Computed values

With optB86b-vdW, we obtain for single-layer GaSe stacked on polar single-layer CuBiP₂Se₆ (√3×√3/1×1 supercell, twist angle 30°, polar layer strained to match, its polarization pointing away from GaSe, which is on its Cu-free side) (remark: not checked against measurements) a ΔEC (GaSe − polar layer) of 0.741 eV and an EC of GaSe relative to E_vac on the polar-layer side of the stack of -3.607 eV. With optB86b-vdW, we obtain for single-layer PtSe₂ stacked on polar single-layer CuGaP₂Se₆ ((√3×√3)R30° on (1×1), polar layer strained to fit, with PtSe₂ on its Cu-bearing face and its dipole pointing toward that face) (remark: not checked against measurements) a ΔEC (PtSe₂ − polar layer) of 0.099 eV and an EC of PtSe₂ relative to E_vac on the polar-layer side of the stack of -4.823 eV.